First-principles data

Au6MgZn5 (C2/m, No. 12), V_Zn (q = 0) defect (site 3 of 3), 24-atom cell
functional: HSE06 hybrid DFT
remark: doubtful
N(E) within ~0.4 eV of E_F: 0.210 states/eV per atom

MgTaRuCo (F-43m)
functional: HSE06 hybrid DFT
N(E) within ~0.4 eV of E_F: 0.122 states/eV per atom

Sr2Ni3RuGe4 (C222)
functional: HSE06 hybrid DFT
N(E) within ~0.4 eV of E_F: 0.378 states/eV per atom

Cu5O8Zn (F-43m, No. 216), V_O (q = 0) defect (next to 4 Cu), 28-atom cell
functional: DFT (PBEsol)
N(E) within ~0.4 eV of E_F: 0.658 states/eV per atom
DOS spin polarization near E_F: 8.07 %
total magnetization of the cell: 7.584 Bohr magnetons
maximum site-projected spin moment: 0.721 Bohr magnetons